{"compound": "gaseous BCl(NEt2)⁻", "system": "anion of: chloro(diethylamido)boron", "method": "ωB97M-V//ωB97X-D3(BJ)", "spin multiplicity of the ground state": 1}
{"compound": "gas-phase dissociative ionization e⁻ + Ta(NtBu)(NEt2)2 → Ta(NEt2)2 + NtBu⁺ (rearranged) + 2 e⁻", "method": "B2GP-PLYP-D3(BJ)//ωB97X-D3(BJ)", "remark": "not checked against measurements", "thermochemical onset at 0 K [eV]": 12.18}